Task: estimate the ωB97M-V//r2SCAN+rVV10 result for atomic F adsorbed on amorphous SiO2 with 2.1 OSiMe3 and 2.1 OH per nm² (adsorbate surface density 0.69 × 10¹⁸ m⁻²) (remark: not checked against measurements; one small patch, and a learned potential made the glass; the surface is metastable, as it has a lower form; at best metastable, as a reacted form is lower in r2SCAN+rVV10; a bond of the surface opens).
Answer: E_ad (negative values indicate attraction to the surface) -1.51 eV and energy of adsorption from half an isolated F2 molecule -0.70 eV